Computed values

When the reaction O-H* + O-AlCl2* → (O)2AlCl* + HCl (later ligand exchange; following O-H* + AlCl3 → O-AlCl2* + HCl; the grafted Al is bonded to one O and one OH of the surface) on amorphous InGaZnO4 with 6.9 OH per nm² (1.16 nm² cell) is calculated with r²SCAN+rVV10 (remark: may be largely strain; one patch of a glass that a learned potential made; other bonds change too), the ΔZPE of reaction (to separated products) is -0.15 eV.

When an O atom (bonded to 1 In, 2 Ga and 1 Zn at 1.85 to 2.24 Å) in amorphous 2:1:1 indium-gallium-zinc oxide (pristine, quenched model 2) is calculated with DFT-r2SCAN (remark: such values missed their lab check; a learned potential made the glass), the NQCC C_Q for ¹⁷O is 2.77 MHz and the ηQ is 0.66.

We ran RPBE ΔSCF on r²SCAN+rVV10 geometries on a surface Co atom (bonded to 7 Si, and to Zn of the adsorbate; 0.6 Å below the adsorbate-free surface's top heavy atom) beside reacted ZnMe2 (split into CH3Zn (on Co) and CH3 (on Si)) on clean CoSi2(111) surface with Si–Co–Si trilayer termination (coverage = 0.91/nm2) (remark: its lab check passed, but had no case like this; its calibration, in a metal, may not carry over; other products may be lower) and found that its EB(Co 2p3/2) (EF = 0, calibrated to one experimental line) is 778.46 eV.

We ran r²SCAN+rVV10 on AlMe2(OiPr) adsorbed on Ru(0001), with a quarter layer of O in hcp hollows (2×2) (coverage 0.99 per nm², intact) and found that its surface distortion energy is 0.22 eV, its adsorbate distortion energy is 0.90 eV, its interaction energy of the strained adsorbate and surface in the distortion/interaction analysis is -3.64 eV and its non-local van der Waals contribution to the adsorption energy is -0.73 eV.

We ran DFT-HSE06 on Ge_{Si}–V_{Si} in β-Si3N4 (charge -1, spin 1/2, about C1 symmetry, nucleus: N with 3 Si at 1.74 to 1.75 Å, 2.6 Å from the atom with the most spin) and found that its ¹⁴N isotropic hyperfine coupling constant is 11.3 MHz, its axial part b of the ¹⁴N hyperfine interaction (A∥ = a_iso + 2b) is 5.18 MHz, its ¹⁴N NQCC is -1.92 MHz, its quadrupolar asymmetry parameter ηQ is 0.19, its net unpaired spin inside the atomic Voronoi polyhedron is 0.091 electrons and its s contribution to the site's PAW-sphere spin magnetisation is 0.005 electrons.

We ran r²SCAN on r²SCAN+rVV10 geometries on the reaction Si-F + H2 → Si-H + HF of one molecule with one Si-F bond in fluorosilicate glass (SiOF) with 7% F (modelled as Si36F8O68) (lowest found in a search over such bonds) (remark: barely checked against measurements; the glass is a bond-switching model; probably about 0.2 eV too low, to judge by coupled cluster on molecules) and found that its energy of the transition state with respect to the separated reactants (free molecule and glass) is 2.56 eV.

We ran a mean-field microkinetic model on rev-vdW-DF2 (worse than guessing on published processes) on thermally driven ALD of IrAl by alternating exposure of the mixed aluminum/iridium-terminated IrAl(110) surface to Ir(CH2CHCH2)3 and then Al(CH3CH(CH2)CH3)3 (doses: 10 Pa for 2 s then 100 Pa for 10 s, with 5 s purges) (remark: this model missed its lab check; the model has no sink for the precursor's carbon, so any that stays limits growth; no growth of IrAl, with solid C favoured; that may be false, as this functional puts deposition too far uphill) and found that its net Al GPC at 100 °C is 0.00 atoms/nm², its net Ir GPC at 100 °C is 0.00 atoms/nm², its net Al GPC at 200 °C is 0.00 atoms/nm² and its net Ir GPC at 200 °C is 0.00 atoms/nm².

We ran ωB97M-V//r²SCAN+rVV10 on AlEt3 adsorbed on bare α-Al2O3(0001) (non-dissociative adsorption, θ = 0.73 nm⁻²) (remark: not checked against measurements; counts from the monomer, though the vapour can be largely dimers; at best metastable, as a reacted form is lower in r2SCAN+rVV10) and found that its adsorption energy E_ads (negative = exothermic) is -2.96 eV.